Crystal	Space group	System	Functional	Remark	Top optical phonon [cm-1]
titanium diselenide	-	sheet, -1% biaxial strain in its plane	DFT-PBE	without LO-TO splitting	303
KLaTi2O6	P4/mmm	started as Amm2	DFT-PBEsol	without LO-TO splitting	737
Ag$_{3}$Bi	Pm-3m, cubic	-	WC	without LO-TO splitting	140
RbYTiO$_{4}$	I4mm, tetragonal	on the lattice of RbLaTiO4	DFT-PBEsol	without LO-TO splitting	859